1. InScAl2O6 (space group P21/c), (001) surface, 7.7 Å film: r2SCAN ionization energy 6.13 eV
2. PbSnI4 (space group P2/m), two-dimensional structure, N = 3 layers: PBE+D3(BJ) ionization energy 5.87 eV
3. PbCdSeTe(11-20) (space group R3m), film 4.4 angstroms in thickness: HSE06@PBE ionization energy 5.67 eV
4. SnSiO4(1 0 0) (space group Pmn2_1), film 7.4 angstroms in thickness: PBEsol ionization energy 6.48 eV